Simulation summary

hexagonal ZnSe (#194) was studied in LDA, where its energy difference ΔE with respect to the zincblende phase equals 276.6 meV per atom.